HSE12 gives Ir6Zn3Al2Ga (Cmmm) a density of states within about 0.4 eV of the Fermi level of 0.169 states/eV per atom. DFT (LDA) predicts that CuAg<sub>2</sub>NTe<sub>4</sub> (No. 121) has a density of states within about 0.4 eV of the Fermi level of 0.637 states/eV per atom. r2SCAN+rVV10 gives V<sub>2</sub>Ta<sub>2</sub>NiCo<sub>6</sub> (No. 156) (-1.5% biaxial strain in the (0001) plane) a density of states within about 0.4 eV of the Fermi level of 0.802 states/eV per atom, an energy relative to the unstrained cell of 8.858 meV/atom and a mean in-plane stress, positive in tension of -7.839 GPa. WC gives Ag<sub>3</sub>SbO<sub>4</sub> (No. 15) a density of states within about 0.4 eV of the Fermi level of 0.284 states/eV per atom. OFR2 predicts that Ag2CdSnSe2Te2 (Aem2) has a density of states within about 0.4 eV of the Fermi level of 0.289 states/eV per atom. rev-vdW-DF2 gives TaW<sub>3</sub>S<sub>2</sub>Se<sub>4</sub>Te<sub>2</sub> (No. 156) (P3m1 order with 0% unlike pairs) a density of states within about 0.4 eV of the Fermi level of 0.292 states/eV per atom. DFT-PBEsol gives W6Cu7 (R-3m) (+2% uniaxial strain along [1-100]) a density of states within about 0.4 eV of the Fermi level of 0.707 states/eV per atom, an energy relative to the unstrained cell of 2.903 meV/atom and a uniaxial stress, positive in tension of 3.977 GPa. SCAN+rVV10 predicts that Al<sub>2</sub>Ti<sub>4</sub>CN (No. 162) (at 20 GPa) has a density of states within about 0.4 eV of the Fermi level of 0.379 states/eV per atom.